## Fe3Sn2Pb in P-6m2
MACE-MPA-0 (machine-learned potential) results
elastic stiffness constant C44: 38.33 GPa
Poisson's ratio (Hill): 0.290
polycrystalline longitudinal elastic wave velocity v_l: 4.064 km s⁻¹
speed of sound (shear waves, polycrystal): 2.209 km s⁻¹
Debye characteristic temperature from elastic data: 275.9 K

## Al4TiSnO10 in Amm2
DFT (LDA) results
m_e*: 4.08 m0

## InAlO3 in R3m, under 12 GPa pressure
DFT (LDA) results
calculated E_gap: 2.76 eV

## K2CaI3Br in Cm
DFT-r2SCAN results
static k value: 8.1

## SP2O6F2 in P-3
r²SCAN+D3(BJ) results
volume: 12.1 Å³ per atom

## WTiSi2C4 in P3m1
SG4 results
volume: 11.5 Å³ per atom

## Ag2CaGeCl6 in R3
DFT-r2SCAN results
m_e*: 1.53 m0

## CeFeGe3 in I4mm, +2% uniaxial strain along [001]
DFT-PBEsol results
remark: without LO-TO splitting
ω_max(Γ): 328 cm-1

## ZrPd3Si2 in P6/mmm
PET-OMat-S (machine-learned potential) results
remark: without LO-TO splitting
ω_max(Γ): 376 cm-1

## MgZnTe2 in R3m, under biaxial strain of -0.75% in the (0001) plane
DFT-PBEsol results
energy relative to the unstrained structure: 1.056 meV per atom
mean biaxial stress (tension positive): -0.598 GPa

## Hf3ZrTa2Nb2Ge4 in C2
SevenNet-l3i5 (machine-learned potential) results
ΔE_f: -0.61 eV/atom

## Sc2BiAsO6 in R3m
MACE-MPA-0 (machine-learned potential) results
elastic stiffness constant C11: 169.6 GPa
elastic stiffness constant C12: 83.86 GPa
elastic stiffness constant C13: 37.25 GPa
elastic stiffness constant C33: 98.73 GPa
elastic stiffness constant C44: 0.10 GPa

## MgAgGaTe3 in Cm
PET-OMat-S (machine-learned potential) results
G_VRH: 13.57 GPa
Hill Young's modulus E_H: 36.26 GPa
Poisson's ratio (Hill): 0.336
polycrystalline longitudinal elastic wave velocity v_l: 3.333 km s⁻¹
speed of sound (shear waves, polycrystal): 1.658 km s⁻¹
Debye characteristic temperature from elastic data: 173.1 K

## Nb5W in C2/m
HSE12s results
D(E) averaged from about 0.4 eV below to about 0.4 eV above E_F: 1.055 states/eV per atom

## LaPtI in P-3m1
HSE06+D3 results
remark: without LO-TO splitting
ω_max(Γ): 169 cm-1

## Cs2Sr2PBi in P4mm
WC results
calculated lowest direct band-gap energy E_dir: 0.877 eV

## HfTaPt4 in Pmmm
DFT-HSE06 results
volume: 16.6 Å³ per atom

## CaNi2Sn2O7 in I4/mmm
DFT-PBEsol results
remark: not the ground state
ΔE_f: -1.45 eV/atom

## RbCa2TaO5 in Immm
DFT-PBEsol results
lowest optical-branch frequency at the BZ center (negative for an imaginary mode): 92.33 cm-1
⟨ε_∞⟩: 4.099
orientation-averaged phonon thermal conductivity at room temperature: 3.056 W/m·K
mean κ_lat of the monoisotopic crystal at room temperature: 3.065 W/m·K
mean long-wavelength refractive index: 2.025

## Ti4CO in P2/m, lattice fixed to that of Zr4CO
MACE-MPA-0 (machine-learned potential) results
remark: without LO-TO splitting
ω_max(Γ): 522 cm-1

## MgZr2O5 in Cmcm
r²SCAN+rVV10 results
ΔE_f: -3.53 eV/atom

## Rb4LiH5 in R-3m
GW (G0W0@r²SCAN) results
calculated E_gap: 5.13 eV

## Al8C2S7O in Cm
GW (G0W0@r²SCAN) results
calculated E_gap: 3.58 eV

## BaAl2S2Se2 in Cccm
DFT-r2SCAN results
volume: 27.6 Å³ per atom

## BaPBiO6 in P312, lattice fixed to that of BaVBiO6
DFT-r2SCAN results
lowest optical-branch frequency at the BZ center (negative for an imaginary mode): 83.44 cm-1

## Cu3ZnGa2 in P4/mmm
DFT-PBEsol results
ΔE_f: -0.06 eV/atom

## TaW3 in P4/mmm
AM05 results
ΔE_f: -0.09 eV/atom

## BaRhSbO6 in P312
DFT-HSE06 results
lowest optical-branch frequency at the BZ center (negative for an imaginary mode): 85.14 cm-1

## aluminum monotelluride in C2/m
DFT-HSE06 results
calculated E_gap: 0.00 eV

## LaCu2InO4 in P-3m1, under biaxial strain of +3% in the (0001) plane
r²SCAN+rVV10 results
volume: 16.4 Å³ per atom

## AuSn2Sb in R-3m, +1% biaxial strain in the (0001) plane
DFT-HSE06 results
volume: 25.9 Å³ per atom

## AuGa2AlAs4 in I-42m
DFT-r2SCAN results
lowest optical-branch frequency at the BZ center (negative for an imaginary mode): 54.97 cm-1